compound; space group; theory; bulk modulus [GPa]
Hg4S3Se; Pmn2_1, #31; Stillinger-Weber (force field); 64